{"formula": "La₂BiTe (100)", "sg": "I4₁/amd, #141", "xc": "r2SCAN+rVV10", "surface energy per unit area [J/m²]": 0.62}
{"formula": "LiMgGa2", "sg": "F-43m", "xc": "r2SCAN+rVV10", "volumetric mass density [g/cc]": 4.12, "signed distance to the hull of all other phases (positive above) [meV/atom]": 181, "cohesive energy (E_coh) [eV per atom]": 2.47, "total density of states (TDOS) at E_F [per eV per atom]": 0.44}
{"formula": "Ti₈AlC₄", "sg": "I4/m, #87", "xc": "DFT (r2SCAN)", "volume [Å^3/atom]": 13.4}
{"formula": "SrCu₂Ga₃", "sg": "Cmcm, #63", "xc": "DFT (r2SCAN)", "volumetric mass density [g/cc]": 6.57, "signed distance to the hull of all other phases (positive above) [meV/atom]": 0, "cohesive energy (E_coh) [eV per atom]": 3.39, "total density of states (TDOS) at E_F [per eV per atom]": 0.18}
{"formula": "C₆H₆O₈N₄F₄", "sg": "P2₁/c, #14", "xc": "r2SCAN+rVV10", "bulk modulus K [GPa]": 19}
{"formula": "hexagonal InGaO3", "sg": "P63/mmc", "xc": "r2SCAN+rVV10", "volumetric mass density [g/cc]": 6.76, "signed distance to the hull of all other phases (positive above) [meV/atom]": -6, "cohesive energy (E_coh) [eV per atom]": 4.88}
{"formula": "NdPt₃ (111)", "sg": "Pm3̄m, #221", "xc": "the study of adsorption in the RPA (on RPBE's orbitals and structures)", "ΔE_RPA(top − best non-top site) for CO [eV]": 0.01, "random-phase approximation (RPA) energy of atop-bound H minus that at its lowest-energy alternative site [eV]": 0.16}
{"formula": "PrHgTl", "sg": "P6₃/mmc, #194", "xc": "DFT (r2SCAN)", "E_f [eV per atom]": -0.52}
{"formula": "CsYS₄", "sg": "P4/nbm, #125", "xc": "r2SCAN+rVV10", "volumetric mass density [g/cc]": 3.84, "signed distance to the hull of all other phases (positive above) [meV/atom]": 2, "cohesive energy (E_coh) [eV per atom]": 4.38}
{"formula": "BaSrZnTeO₆ (111)", "sg": "F4̄3m, #216", "xc": "DFT (r2SCAN)", "surface energy per unit area [J/m²]": 1.04}
{"formula": "YCu₉Si₂", "sg": "I4₁/amd, #141", "case": "rich: Si", "xc": "DFT (r2SCAN)", "surface energy of the most stable facet and termination in the Si-rich limit [J/m²]": 1.44, "Si-rich-limit work function ϕ of the energetically favoured termination of the easiest-to-form face [eV]": 3.75}
{"formula": "sodium tetrachlorogallate (NaGaCl₄)", "sg": "P2₁2₁2₁, #19", "case": "(010) surface", "xc": "r2SCAN+rVV10", "surface energy per unit area [J/m²]": 0.25}